Computed values

Q: What does HSE06 give for Fe on Si's site in amorphous HfSiO4 (mean over sites) (remark: this method failed its lab check; a learned potential made the glass)?
A: The transition level above valence band (+1/0) is 1.03 eV, the transition level below conduction band (+1/0) is 4.91 eV, the transition level above valence band (0/-1) is 1.51 eV, the transition level below conduction band (0/-1) is 4.43 eV, the transition level above valence band (-1/-2) is 4.15 eV and the transition level below conduction band (-1/-2) is 1.79 eV.

Q: What does HSE06 give for a sodium interstitial (Na_i) in amorphous Al40O60 (site-averaged) (remark: this method failed its lab check; a learned potential made the glass; the carrier often lies away from the defect)?
A: The transition level above valence band (+1/0) is 5.22 eV and the transition level below conduction band (+1/0) is 0.25 eV.

Task: estimate the HSE06 result for interstitial Al in amorphous HfAl2O5 (mean over sites) (remark: this method failed its lab check; a learned potential made the glass).
Answer: transition level above valence band (+3/+2) 4.42 eV, transition level below conduction band (+3/+2) 1.31 eV, transition level above valence band (+2/+1) 4.06 eV, transition level below conduction band (+2/+1) 1.67 eV, transition level above valence band (+3/+1) 4.24 eV and transition level below conduction band (+3/+1) 1.49 eV

Task: estimate the HSE06 result for Y on Ge's site in amorphous GeO2 (mean over sites) (remark: this method failed its lab check; a learned potential made the glass).
Answer: transition level above valence band (0/-1) 2.08 eV and transition level below conduction band (0/-1) 3.14 eV

Q: What does HSE06 give for interstitial Au (Au_i) in InGaZnO4 glass (mean value for the sites sampled) (remark: this method failed its lab check; a learned potential made the glass)?
A: The transition level above valence band (+3/+2) is 1.55 eV, the transition level below conduction band (+3/+2) is 1.14 eV, the transition level above valence band (+2/+1) is 1.05 eV, the transition level below conduction band (+2/+1) is 1.64 eV, the transition level above valence band (+3/+1) is 1.30 eV and the transition level below conduction band (+3/+1) is 1.39 eV.

Q: What does HSE06 give for a molybdenum-on-gallium substitution (Mo_Ga) in amorphous Ga40O60 (site-averaged) (remark: this method failed its lab check; a learned potential made the glass)?
A: The transition level above valence band (+3/+2) is 1.81 eV, the transition level below conduction band (+3/+2) is 1.93 eV, the transition level above valence band (+2/+1) is 2.60 eV, the transition level below conduction band (+2/+1) is 1.15 eV, the transition level above valence band (+1/0) is 3.48 eV and the transition level below conduction band (+1/0) is 0.27 eV.

Task: estimate the r2SCAN result for a lanthanum-on-hafnium substitution (La_Hf) in amorphous Hf33.33O66.67 (site-averaged) (remark: the same calculation in HSE06 failed its lab check; a learned potential made the glass).
Answer: transition level above valence band (0/-1) 0.45 eV

Q: What does r2SCAN give for a zinc interstitial (Zn_i) in amorphous Ta28.57O71.43 (site-averaged) (remark: the same calculation in HSE06 failed its lab check; a learned potential made the glass)?
A: The transition level above valence band (+2/+1) is 3.65 eV, the transition level above valence band (+1/0) is 3.19 eV and the transition level above valence band (+2/0) is 3.42 eV.